DFT results

HSE06 predicts that an N vacancy with added 2 F near the interface of pseudomorphic Al0.25Ga0.75N on GaN(0001) (1.0 Å into the Al0.25Ga0.75N from interface 1, the Ga face, (0001), of GaN against Al0.25Ga0.75N) (remark: one site in one model; shallow levels aren't counted) has a charge state stable throughout the band gap of GaN of 1 e. TASK gives nitrogen vacancy (V_N) in the vicinity of the SiO₂/GaN(1-100) interface (depth 1.7 Å in GaN from interface 1, 4 Ga nearest neighbours) (remark: one site in one model; shallow levels aren't counted; the defect moves or rebonds away from this site) a charge state stable throughout the band gap of GaN of 1 e.